First-principles data

Crystal  Space group  System  Theory  Remark  net Bader charge on F in the ground state [e]
monoclinic HfO<sub>2</sub>  P2<sub>1</sub>/c, monoclinic  strontium atom occupying a hafnium lattice site complexed with a fluorine atom occupying an oxygen lattice site (Sr<sub>Hf</sub>–F<sub>O</sub>), charge -1, on the O site with 3 Hf at 2.04 to 2.14 Å, atom: F with 2 Hf at 2.07 to 2.20 Å, 1 Sr at 2.30 Å and 3 O at 2.43 to 2.67 Å, part of the defect  r2SCAN meta-GGA  -  -0.79
ZrSiO<sub>4</sub>  I4<sub>1</sub>/amd, tetragonal  silicon vacancy complexed with a fluorine atom occupying an oxygen lattice site (V<sub>Si</sub>–F<sub>O</sub>), charge -3, atom: F with 2 Zr at 2.04 to 2.23 Å and 2 O at 2.41 to 2.59 Å, part of the defect  r2SCAN meta-GGA  -  -0.74
A-type La<sub>2</sub>O<sub>3</sub>  -  silicon atom occupying a lanthanum lattice site complexed with a fluorine atom occupying an oxygen lattice site (Si<sub>La</sub>–F<sub>O</sub>), charge 0, on the O site with 4 La at 2.37 to 2.45 Å, atom: F with 3 La at 2.46 to 2.50 Å and 3 O at 2.80 to 3.08 Å, part of the defect  r2SCAN meta-GGA  -  -0.83
cubic Sc<sub>2</sub>O<sub>3</sub>  -  fluorine atom occupying an oxygen lattice site complexed with a fluorine atom occupying an oxygen lattice site (F<sub>O</sub>–F<sub>O</sub>), charge -2, atom: F with 3 Sc at 2.04 to 2.19 Å, 1 F at 2.38 Å and 2 O at 2.59 to 2.64 Å, part of the defect  r2SCAN meta-GGA  leaves out electrons in basins with no nucleus  -0.81